Compound & Symmetry & Case & Method & Computed widest gap in the density of states around E$_F$ [eV] & Computed HOMO-LUMO gap [eV] \\
\hline
Sc$_4$InGaN$_6$ (scandium indium gallium nitride) & Pm & O incorporated on the N sublattice (next to 1 In and 5 Sc), 1/12 substitution & HSE06 hybrid DFT & 1.960 & 0.000 \\